Simulation summary

Formula	Space group	Case	Functional	Remark	top zone-centre optical mode [cm⁻¹]
MgCN₂	R-3m, #166	-	r²SCAN	without LO-TO splitting	2141
Sc₂FeCuCo₄C₂	I4/mmm, #139	under an applied pressure of 8 GPa	GGA-PBEsol	without LO-TO splitting	760
Sr₃Cr₂O₆	I4/mmm, #139	-	PET-OMat-S (machine-learned potential)	without LO-TO splitting	655
V₅Pd	Cmmm, #65	-	MACE-MPA-0 (machine-learned potential)	without LO-TO splitting	249
Heusler ScPd₂In	Fm-3m, #225	-	PET-OMAD-S (machine-learned potential)	without LO-TO splitting	213
MgVI₄	R-3m, #166	under uniaxial strain of +2.4% in the [11-20] direction	r2SCAN+D3(BJ)	without LO-TO splitting	279
Cd₄HgS₃Te₂	R3m, #160	strained +2.25% in shear between [11-20] and [1-100]	r²SCAN	without LO-TO splitting	284
YSc₂Al₃N₆	P3m1, #156	-	PET-OMAD-S (machine-learned potential)	without LO-TO splitting	712